Within DFT-HSE06, Ba3ThSe7 (#44) is found to have a lattice parameter a of 5.839 angstrom, a b of 12.540 angstrom and a c of 9.600 angstrom.
Within HSEsol, spinel Co3O4 is found to have a calculated VBM–CBM gap of 3.32 eV.